First-principles data

| Formula | Symmetry | Case | observed | Method | Remark | Theoretical electronic band gap [eV] |
|---|---|---|---|---|---|---|
| In<sub>2</sub>PAs | Pca2<sub>1</sub> | - | - | HSEsol | doubtful: the gap is so narrow that the bands may be crossed or inverted | 0.09 |
| tin zinc oxide SnZnO<sub>2</sub> | Pm | (010)-oriented surface, 11.9 Å film | - | HSE06 | - | 1.85 |
| strontium lead bromide SrPb<sub>2</sub>Br<sub>6</sub> | C2/m | - | - | HSE06 | - | 3.35 |
| Mg<sub>3</sub>HgO<sub>2</sub>S<sub>2</sub> | C2 | - | - | PBEsol | - | 1.21 |
| intermetallic Pd<sub>4</sub>Al(001) | P2<sub>1</sub>3 | 9.9 Å film | - | HSE06 | - | 0.00 |
| indium monophosphide | P4<sub>2</sub>/mnm | - | InP (phase not stated): band gap 1.35 eV (direct, approximate) | HSE06 | - | 1.53 |
| Hf<sub>4</sub>C<sub>2</sub>AsTe(11-20) | P-6m2 | 3.4 Å film | - | HSE06 | - | 0.00 |
| MnP-type palladium monogermanide | Pnma | - | - | HSE06 | - | 0.00 |
| barium zinc germanide Ba<sub>3</sub>Zn<sub>2</sub>Ge<sub>2</sub> | Immm | - | - | HSE06 | - | 0.00 |
| strontium gold germanide SrAu<sub>6</sub>Ge | R-3m | - | - | HSE06 | - | 0.00 |
| La2Rh2Bi | P4/mbm | (100) surface, 11.5 Å film | - | HSE06 | - | 0.00 |
| intermetallic BaSr<sub>4</sub>La | Amm2 | - | - | HSE03 | - | 0.00 |
| intermetallic Rh<sub>5</sub>Ni(110) | P4/mmm | 5.7 Å film | - | PBEsol | - | 0.00 |
| Ge<sub>3</sub>Se<sub>4</sub> | C2/m | - | - | PBEsol | - | 0.00 |
| intermetallic PdNi<sub>6</sub> | R-3m | - | - | mBEEF | - | 0.00 |
| Si<sub>4</sub>CGe<sub>3</sub>(11-20) | P3m1 | 7.4 Å film | - | HSE06 | - | 0.96 |
| Ca<sub>3</sub>Sb<sub>2</sub>P | P6<sub>3</sub> | - | - | LDA+SOC | - | 0.00 |
| CdGa<sub>2</sub>GeO<sub>6</sub>(001) | C2/c | 10.5 Å film | - | r²SCAN | - | 2.08 |
| Cs3GaAs2 | C2/c | - | - | HSE06 | - | 1.76 |
| IrRhZn4Si2 | - | (11-20) film, about 8 Å thick, with Pt for the outermost Ir | - | r²SCAN | - | 0.00 |
| intermetallic LaYAgZn(110) | P4mm | 7.7 Å film | - | HSE06 | - | 0.00 |
| intermetallic La<sub>4</sub>InGa<sub>3</sub>(11-20) | R-3m | 5.3 Å film | - | PBEsol | - | 0.00 |
| Hf3Si | I-4 | (110) surface, 7.6 Å film | - | PBEsol | - | 0.00 |
| InSb<sub>5</sub>Te<sub>9</sub> | Cm | - | - | HISS | - | 0.31 |